Task: estimate the PBE0-D3(BJ) result for the gas-phase reaction NiI → Ni + I (remark: spin-orbit coupling is treated only roughly).
Answer: Ni-L bond length in the reactant (L = leaving ligand, bound through I) 2.349 Å, total Wiberg-Mayer bond index to the leaving ligand 0.84, relaxed force constant of the cleaved bond, before cleavage 177 N/m, net Bader charge on the leaving group in the reactant -0.39 e and electronic bond dissociation energy without fragment relaxation 301 kJ/mol